Task: estimate the r²SCAN result for Re at the hcp Ru Σ7 (213̄0)[0001] symmetric tilt GB (substitutional at a Ru site 0.6 Å from the GB plane, one solute per 0.61 nm²) (remark: this method missed its lab check).
Answer: segregation energy from a substitutional site in bulk Ru (negative if bound) -0.06 eV

Task: estimate the RPBE on r2SCAN geometries result for Au migration by the vacancy mechanism in MoSi2 (I4/mmm) (on Si's site, paired with a vacancy of Si) (remark: not checked against measurements; may not be converged with the cell's size).
Answer: solute-vacancy binding energy (positive if they attract) -0.14 eV